{"compound": "orthorhombic Sc3SeS2", "space_group": "Immm", "system": "(001) face, 11.1 Å thick layer", "method": "MS-B86bl", "electronic density of states near the Fermi level (within about 0.2 eV) [states/eV per atom]": 0.517}
{"compound": "CrB-type SrGe", "space_group": "Cmcm", "system": "(001) face, 10.3 Å thick layer", "method": "r2SCAN", "electronic density of states near the Fermi level (within about 0.2 eV) [states/eV per atom]": 0.329}
{"compound": "rhombohedral LaNiCuGa", "space_group": "R3m", "system": "(11-20) face, 8.4 Å thick layer", "method": "HSE06", "electronic density of states near the Fermi level (within about 0.2 eV) [states/eV per atom]": 0.585}
{"compound": "cubic IrRhZnSi", "space_group": "F-43m", "system": "(110) face, 8.4 Å thick layer", "method": "LDA", "electronic density of states near the Fermi level (within about 0.2 eV) [states/eV per atom]": 0.462}